Simulation summary

formula & symmetry & system & theory & remark & result \\
\hline
ruthenium aluminide (RuAl) & No. 221 & Ru-site V at the (110) generalized stacking fault, at the energy maximum along the [001] slip path, & r²SCAN & this method probably overstates the magnetism & magnetic moment of V (on the site nearest the fault plane) 1.93 μB; magnetic moment of V (far from the fault) 0.06 μB \\
bare Rh(111) & - & C atom (bonded to H, N and C, and to Rh of the surface; one of 2 alike) of intact adsorbed pyridine, coverage 1.01 per nm² & PBEsol ΔSCF on r2SCAN+rVV10 geometries & not checked against measurements & core-level C 1s binding-energy shift (relative to C bonded to H, N and C in gaseous pyridine, after adding the adsorbate-free surface's work function) -1.22 eV \\
non-polar orthorhombic (Pbcn) HfO2 with Al on 3.12% of the cation sites and Nb on 3.12% of the cation sites & - & stress-free, one quasi-random Hf30AlNbO64 cell & r2SCAN+rVV10 & not checked against measurements & calculated band gap (counting any defect levels) 3.98 eV \\
hexafluorobutadiene adsorbed on bare Ti(0001) & - & undissociated, 0.84 molecules/nm² & r2SCAN+rVV10 & this method missed its lab check; the slab's magnetism is unchecked; the slab's magnetism is probably much exaggerated; at best metastable, as a reacted form is lower in r2SCAN+rVV10 & adsorption energy (negative if bound) -0.50 eV \\
180° domain wall of (010) orientation in HfO2 in its polar orthorhombic Pca2_1 structure & - & ε_biaxial = +1% in the plane perpendicular to the polar axis, tetragonal pattern preserved, polar layers in register & HSE06 on r2SCAN+rVV10 geometries & not checked against measurements & calculated band gap (of a single domain, on the supercell's k-mesh) 6.10 eV; calculated band gap (with the walls, on the supercell's k-mesh) 5.92 eV; valence band edge relative to a single domain's 0.21 eV; conduction band edge relative to a single domain's 0.03 eV \\
gas-phase reaction Al(CH3)BrCl → AlCl + CH3Br & - & - & PBE0-D3(BJ) & - & magnitude of the transition state's imaginary frequency 745 cm-1; Al-Br distance in the transition state (breaking bond) 2.482 Å; Al-C distance in the transition state (breaking bond) 2.676 Å; C-Br distance in the transition state (forming bond) 2.392 Å \\
wurtzite-phase Al0.67Sc0.33N(0001) layer between two aluminum (111) contacts held at the same potential & - & 8 cation planes thick, ordered alloy with zigzag chains of the rarer cation, fcc Al strained to fit the film, abrupt single-domain model, with 1/3 N removed for each outermost cation at its top interface, polarized away from the top interface & PBEsol on r2SCAN+rVV10 geometries & the same calculation in HSE06 missed its lab check & electron barrier (interface that the polarization points away from) 0.55 eV; electron barrier (interface that the polarization points toward) 0.85 eV; hole barrier (interface that the polarization points away from) 2.27 eV; hole barrier (interface that the polarization points toward) 1.97 eV \\
model native oxide of Cu: Cu2O(100), bridging OH coverage 5.6 per nm² & - & reaction HfCl4 → HfCl3* + Cl* at a full inhibitor layer of (dimethylamino)trimethylsilane (bound by SiMe3(NMe2) + H* → SiC3H9* + C2H7N; 2.8 per nm²), less one molecule per cell,, simulation cell cross-section 1.43 nm² & optB88-vdW//r2SCAN+rVV10 & not checked against measurements; from a constrained structure, not a true saddle & transition-state energy (relative to the separated reactants) -1.17 eV; activation barrier (from the adsorbed state) 0.42 eV; shift of the transition-state energy by the inhibitor (inhibited less uninhibited surface, each at its best site) -0.18 eV \\
single Hf atom on freestanding pristine monolayer ZrS2 in the 1T phase & - & - & r2SCAN+rVV10 & not checked against measurements & barrier to pass through the sheet from where it lands 2.29 eV \\
amorphous indium-zinc oxide (1:2 In:Zn) & - & O atom (bonded to 1 In and 2 Zn; to 2 In and 2 Zn without the defect; 3.48 Å from the defect) at interstitial H (charge -1; as a hydroxyl; nearest metals Zn at 2.3 Å, Zn at 2.4 Å, Zn at 2.5 Å, In at 2.8 Å and Zn at 3.0 Å) & r²SCAN & not checked against measurements; a learned potential made the glass; metals trap two of the electrons, and in HSE06 such forms are almost never as stable as charge +1; without the cell's charged background, about 0.2 eV higher per unit of positive charge; with the core hole its sign may differ & initial-state O 1s binding-energy shift (relative to its element's mean in the defect-free film) -0.34 eV; initial-state O 1s binding-energy shift (relative to the same atom without the defect) -0.71 eV \\
MnP-type nickel monosilicide & - & Sn(Ni) defect & r²SCAN & not checked against measurements & relaxation volume 16.6 Å³; slope of the formation energy with tensile biaxial strain in the (001) plane -288 meV/%; slope of the formation energy with tensile strain under uniaxial stress along [100] -39 meV/% \\
SiH3CH3 on Cu(111) & - & - & detailed balance with unit sticking on rev-vdW-DF2 & this method missed its lab check on binding energies & log10 of the desorption rate constant in s⁻¹ (200 °C) 11.7; log10 of the desorption rate constant in s⁻¹ (300 °C) 12.4; log10 of the desorption rate constant in s⁻¹ (400 °C) 12.8 \\
the reactant complex of the gas-phase protolysis CuCl + (CH3)2NNH2 → Cu(CH3N(CH3)NH) + HCl & - & singlet & ωB97X-D3(BJ) & - & H-Cl distance (bond that the reaction forms) 4.53 Å; H-Cl Mayer bond order (bond that the reaction forms) 0.00 \\
SiO2 on (001)-oriented Si & - & Si dangling bond (backed by three Si, a model of the Pb1 centre) with added H near the interface, d_int = 0.7 Å (in Si, from interface #2) & r²SCAN & one site in one model; a lower structure may be missing; the same calculation in HSE06 missed its lab check & binding energy (positive if bound) relative to a free H atom (charge 0 before and after) 3.50 eV; binding energy (positive if bound) relative to a free H atom (Fermi level at the VBM of Si) 3.50 eV; binding energy (positive if bound) relative to a free H atom (Fermi level at mid-gap of Si) 3.50 eV; binding energy (positive if bound) relative to a free H atom (Fermi level at the CBM of Si) 3.43 eV \\
amorphous indium-gallium oxide (1:5 In:Ga) & - & In atom (bonded to 6 O and 1 H; to 6 O without the defect; 2.29 Å from the defect) at interstitial H (charge -1; as H on metal; nearest metals Ga at 1.7 Å, In at 2.3 Å, Ga at 2.5 Å, In at 2.8 Å and In at 3.1 Å) & r²SCAN & not checked against measurements; a learned potential made the glass; usually not the lowest form at this charge; without the cell's charged background, about 0.2 eV higher per unit of positive charge; with the core hole its sign may differ & initial-state In 1s binding-energy shift (relative to its element's mean in the defect-free film) 0.12 eV; initial-state In 1s binding-energy shift (relative to the same atom without the defect) -0.08 eV \\
[Ta(C3H6NO3)(OH)4]⁰(aq) & - & octahedral, singlet, ligand bound by 1 alcohol O and 1 carboxyl O, protonated at amine N; ligand, in any protonation state: L-serinate & ωB97M-V/SMD//B3LYP-D4 with 12 explicit outer waters & - & total intrinsic atomic orbital charge on the outer waters -0.01 e \\